{"compound": "orthorhombic H₅OsSc", "space_group": "Cmcm, orthorhombic", "method": "r²SCAN", "electron effective mass [m_0]": 0.93}
{"compound": "rhombohedral I₂SiTm₂", "space_group": "R-3m, rhombohedral", "method": "r2SCAN+rVV10", "electron effective mass [m_0]": 0.32}
{"compound": "triclinic Cs₂GeLi₂S₄", "space_group": "P-1, triclinic", "method": "r2SCAN+rVV10", "electron effective mass [m_0]": 0.66}
{"compound": "Y2O2(CO3)", "space_group": "Ama2", "method": "r²SCAN", "electron effective mass [m_0]": 1.10}
{"compound": "KGdMnTe3", "space_group": "Cmcm", "method": "r2SCAN+rVV10", "electron effective mass [m_0]": 4.00}
{"compound": "monoclinic Cu₂S₅Sr₂Zr", "space_group": "C2/m, monoclinic", "method": "r²SCAN", "electron effective mass [m_0]": 0.57}
{"compound": "monoclinic Li₃Sc₂Te₆Y", "space_group": "C2/m, monoclinic", "method": "r2SCAN+rVV10", "electron effective mass [m_0]": 0.52}
{"compound": "trigonal CuScTe₂", "space_group": "P3m1, trigonal", "method": "r2SCAN+rVV10", "electron effective mass [m_0]": 0.66}
{"compound": "rhombohedral B₂NaO₆RaSc", "space_group": "R-3, rhombohedral", "method": "r²SCAN", "electron effective mass [m_0]": 0.83}
{"compound": "rhombohedral Br₆NaTl₂V", "space_group": "R-3, rhombohedral", "method": "r2SCAN+U+rVV10", "electron effective mass [m_0]": 3.90}
{"compound": "Na3LaAc2Te6", "space_group": "C2/m", "method": "r2SCAN+rVV10", "electron effective mass [m_0]": 0.48}
{"compound": "Rb2La2NpS6", "space_group": "C2/m", "method": "r2SCAN+rVV10", "electron effective mass [m_0]": 5.10}
{"compound": "triclinic Cu₃O₁₆W₄Zn", "space_group": "P1, triclinic", "method": "r²SCAN", "electron effective mass [m_0]": 19.00}
{"compound": "rhombohedral Ba₂BrN", "space_group": "R3m, rhombohedral", "method": "r2SCAN+rVV10", "electron effective mass [m_0]": 0.71}
{"compound": "monoclinic Na₃PuSc₂Se₆", "space_group": "C2/m, monoclinic", "method": "r²SCAN", "electron effective mass [m_0]": 9.10}
{"compound": "monoclinic AgRb₂S₆U₂", "space_group": "C2/m, monoclinic", "method": "r2SCAN+rVV10", "electron effective mass [m_0]": 6.10}
{"compound": "rhombohedral BaO₅Ru", "space_group": "R-3c, rhombohedral", "method": "r²SCAN", "electron effective mass [m_0]": 6.00}
{"compound": "Na4Sr3P4", "space_group": "Immm", "method": "r²SCAN", "electron effective mass [m_0]": 0.61}
{"compound": "monoclinic AlPSiSr₂", "space_group": "P2₁/m, monoclinic", "method": "r2SCAN+rVV10", "electron effective mass [m_0]": 0.50}
{"compound": "cubic AgCl₆Rb₂Rh", "space_group": "Fm-3m, cubic", "method": "r2SCAN+rVV10", "electron effective mass [m_0]": 0.47}
{"compound": "hexagonal Bi₃Ca₅H", "space_group": "P6₃/mcm, hexagonal", "method": "r2SCAN+rVV10", "electron effective mass [m_0]": 1.40}
{"compound": "Ni3OF5", "space_group": "P21", "method": "r2SCAN+U", "electron effective mass [m_0]": 39.00}
{"compound": "triclinic Ge₂MgO₅", "space_group": "P-1, triclinic", "method": "r²SCAN", "electron effective mass [m_0]": 0.35}
{"compound": "monoclinic As₂Ba₂Ca", "space_group": "P2₁/c, monoclinic", "method": "r2SCAN+rVV10", "electron effective mass [m_0]": 1.20}
{"compound": "monoclinic AuK₂OTl", "space_group": "P2₁/m, monoclinic", "method": "r2SCAN+rVV10", "electron effective mass [m_0]": 0.43}
{"compound": "triclinic CuFO₃Ta", "space_group": "P-1, triclinic", "method": "r²SCAN", "electron effective mass [m_0]": 15.00}
{"compound": "K3ReO4", "space_group": "I-42m", "method": "r²SCAN", "electron effective mass [m_0]": 4.20}
{"compound": "NiFeCrO4", "space_group": "P21", "method": "r2SCAN+U", "electron effective mass [m_0]": 7.40}
{"compound": "rhombohedral Ca₃Cl₈Pb", "space_group": "R-3m, rhombohedral", "method": "r2SCAN+rVV10", "electron effective mass [m_0]": 1.60}
{"compound": "triclinic KO₄RuTl", "space_group": "P-1, triclinic", "method": "r2SCAN+rVV10", "electron effective mass [m_0]": 8.40}
{"compound": "Cs2TiSnO4", "space_group": "Pmmn", "method": "r²SCAN", "electron effective mass [m_0]": 1.10}
{"compound": "monoclinic La₂O₇SrW", "space_group": "P2₁/c, monoclinic", "method": "r²SCAN", "electron effective mass [m_0]": 3.60}